DFT results

Formula	Functional	Remark	Hole barrier [eV]
a-ZrO2–largely disordered Au3Cr interface, with 2 interfacial O atoms per nm²	r2SCAN with HSE06 band edges	a learned potential made the glass; doubtful	2.934
a-ZrO2–crystalline TiN interface, with 2 interfacial O atoms per nm²	r2SCAN with HSE06 band edges	a learned potential made the glass; doubtful	3.734
amorphous Sc0.7Ca0.3O1.35 on 4H-SiC	r2SCAN with hybrid band edges	a learned potential made the glass	2.728
a-Hf0.5In0.5O1.5N0.17 on GaN	r2SCAN with hybrid band edges	a learned potential made the glass	0.788
a-ZrO2–Ti3Mo interface	r2SCAN with HSE06 band edges	a learned potential made the glass; doubtful	4.136
a-Ca0.7Al0.3O1.15 on 4H-SiC	r2SCAN with hybrid band edges	a learned potential made the glass	2.322
a-Al2O3–crystalline Ru3Pb interface, with 2 interfacial O atoms per nm²	r2SCAN with HSE06 band edges	a learned potential made the glass; doubtful	3.709
a-Al2O3–largely disordered Au3Zr interface, with 2 interfacial O atoms per nm²	r2SCAN with HSE06 band edges	a learned potential made the glass; doubtful	4.373